First-principles data

When a neutral Si vacancy (next to 9 Si, 4 Ti and 1 W) in Ti3WSi8 (space group C222) (24-atom cell, from the pure elements) is calculated with DFT-PBEsol, the E_f is 2.36 eV.
When cubic Lu6Al2N (space group #225) is calculated with r2SCAN+SOC, the formation energy from the elements is -0.64 eV per atom.
When a N substitutional on C in orthorhombic LuB2C (space group #55) (1 in 8) is calculated with optB88-vdW (remark: doubtful: it includes the strain energy of another functional's geometry), the ΔE_sub is -0.86 eV.
We ran DFT (r2SCAN) on hexagonal Nb3MnSe6 (space group #182) (remark: doubtful: the average over energy may be far from the value at the Fermi level itself, and can even change the other way) and found that its DOS spin polarization near EF is 40.40 %.
We ran hybrid DFT (HSE06) on Ta5GaSi2 (space group I4/mcm) and found that its density of states within about 0.4 eV of the Fermi energy is 0.203 states/eV per atom.
We ran hybrid DFT (HSE06) on the (11-20) surface of MnRh3Ga2 (space group P-3m1) (8.5 Å film) and found that its net magnetization is 0.83 Bohr magnetons per atom.
When BaZnBiSb (space group I4/mmm) is calculated with DFT (r2SCAN), the cell volume per atom is 31.4 Å³/atom.
We ran rVV10 on Nb substituting for Ta (site 1 of 2) in 4Hb-TaS2 (space group P63/mmc) (1 in 12) and found that its density of states within about 0.4 eV of the Fermi energy is 0.552 states/eV per atom.